At the DFT-PBEsol level, Sc3S2 [R-3m, no. 166] (+4.5% shear deformation between [11-20] and [0001]) shows an average DOS within approximately ±0.2 eV of the Fermi level of 0.942 states/eV per atom, a strain energy per atom of 6.166 meV/atom and a τ of 2.269 GPa.
According to WC, Lu4CS3 [I4/mmm, no. 139] (same cell size and shape as Sc4CS3) has an average DOS within approximately ±0.2 eV of the Fermi level of 0.253 states/eV per atom.
According to WC, Ni3Sn [I4/mmm, no. 139] has an average DOS within approximately ±0.2 eV of the Fermi level of 0.644 states/eV per atom and a Fermi-surface average of vF of 3.969 10⁵ m/s.
At the DFT (LDA) level, Pt3Au2 [P-3m1] shows an average DOS within approximately ±0.2 eV of the Fermi level of 0.992 states/eV per atom.